- Ba2Lu2O5 [Ima2]: HSE06 calculated minimum vertical gap between the valence and conduction bands 3.88 eV, volumetric mass density 7.28 g/cc, E_hull (compound itself excluded from the hull) 29 meV atom⁻¹
- BePO3F [P21]: HSE06 calculated minimum vertical gap between the valence and conduction bands 8.56 eV
- BaSrAgSb [F-43m]: HSE06 calculated minimum vertical gap between the valence and conduction bands 0.87 eV
- P2Se2S [Cm]: HSE06 calculated minimum vertical gap between the valence and conduction bands 2.02 eV